With r2SCAN on HSE06 geometries, we obtain for a silver-on-aluminum substitution (AgAl) in AlN (aluminum nitride) (charge 0, spin 1, about C1 symmetry, nucleus: Al with 4 N at 1.88 to 1.90 Å, 4.59 Å from the atom with the most spin) (remark: the isotropic part lacks core polarization) an isotropic hyperfine parameter a for ²⁷Al of -7.36 MHz and a ²⁷Al dipolar hyperfine coupling b (A_∥ = a_iso + 2b) of 0.32 MHz.
Calculations on C on Al's site next to La on Al's site in alpha-Al2O3 (R-3c) (charge 0, spin 1/2, about C1 symmetry, nucleus: Al with 6 O at 1.76 to 2.05 Å, 2.44 Å from the atom with the most spin) with PBEsol on HSE06 geometries (remark: the isotropic part lacks core polarization) yield an isotropic hyperfine parameter a for ²⁷Al of 17.4 MHz and a ²⁷Al dipolar hyperfine coupling b (A_∥ = a_iso + 2b) of 1.19 MHz.